DFT results

Compound  Symmetry  Method  Remark  Enthalpy of mixing ΔH_mix from the P42/mnm end members AlP and AlSb [meV per atom]
Al₄PSb₃  #74  r2SCAN+rVV10  doubtful: it includes the strain energy of another functional's geometry  43.01